DFT results

When 1,3-dimethylimidazol-2-ylidene adsorbed on Ru(0001), with a full layer of H in fcc hollows (intact molecule, surface coverage 0.99 nm^-2) is calculated with vdW-DF2 (remark: at best metastable, as a reacted form is lower in r2SCAN+rVV10), the shortest bond from adsorbate C to surface Ru is 2.11 Å.